r²SCAN+rVV10 gives an atomically thin sheet of GeBi2Te4 (R-3m) (2L) a valence band maximum below the vacuum level of 5.01 eV.

MS2 gives the (11-20) surface of In4AlP4As (R3m) (8.3 Å film) a valence band maximum below the vacuum level of 5.47 eV.

PBE predicts that a (100) slab of ordered Ga0.5Al0.5P (Pmn2_1) (film thickness 3.8 Å) has a valence band maximum below the vacuum level of 5.75 eV.

PBE+D3(BJ) predicts that a (11-20) slab of ordered In0.8Ga0.2P (R3m) (film thickness 4.2 Å) has a valence band maximum below the vacuum level of 5.64 eV.

HSE06@PBE predicts that an atomically thin sheet of ordered In0.5Ga0.5Se (Pm) (1L) has a valence band maximum below the vacuum level of 6.35 eV.

PBEsol predicts that the (10-10) surface of TiSiC2 (P63mc) (8.4 Å film) has a valence band maximum below the vacuum level of 5.02 eV.

rVV10 predicts that an atomically thin sheet of ordered W0.5Mo0.5Se2 (C2/m) (3L) has a valence band maximum below the vacuum level of 5.03 eV.

HSEsol gives an atomically thin sheet of gallium monosulfide (GaS) a valence band maximum below the vacuum level of 6.86 eV.

r²SCAN+D3(BJ) predicts that the (010) surface of GeSiO4 (Cmmm) (12.2 Å film) has a valence band maximum below the vacuum level of 8.12 eV.

LDA gives a (110) slab of c-elemental silicon (film thickness: 17.4 Å, termination: H) a valence band maximum below the vacuum level of 4.75 eV.

r²SCAN+D3(BJ) predicts that a sheet of Sb2SSeTe (Pm) (1 layer) (remark: doubtful) has a valence band maximum below the vacuum level of 5.27 eV.

PBEsol predicts that the (11-20) surface of CdZnO2 (P3m1) (5.2 Å film) has a valence band maximum below the vacuum level of 5.90 eV.